Calculated properties

amorphous WO3 slab model of tungsten native oxide with 4.1 OH/nm² relative to an amorphous SiO2 slab with 4.1 OH/nm², initial uptake of dicarbonyl(cyclopentadienyl)(ethyl)ruthenium with no inhibitor, partial pressure of the precursor: 10 Pa; transition-state theory on HSE06-D3(BJ)//r2SCAN+rVV10 (no better than guessing on published processes) (remark: r2SCAN+rVV10 missed its lab check on sticking probabilities; first steps on ideal surfaces, not a film's selectivity; one patch of a glass that a learned potential made; the slab has a lower form; this approach missed its lab check on selectivity; uptake on SiO2 is rough; uptake on oxidised W may be too low); orders of magnitude in uptake-rate ratio, oxidized W over SiO2, at 150 °C 3.0; orders of magnitude in uptake-rate ratio, oxidized W over SiO2, at 250 °C 2.5; orders of magnitude in uptake-rate ratio, oxidized W over SiO2, at 350 °C 2.1